First-principles data

* CdGaSbTe (R3m): r2SCAN meta-GGA (remark: without spin-orbit coupling) calculated VBM–CBM gap 0.26 eV
* tetragonal ordered CaHg$_{0.5}$Zn$_{0.5}$S$_2$ (I$\bar{4}$2m): HSE06 hybrid DFT calculated VBM–CBM gap 2.54 eV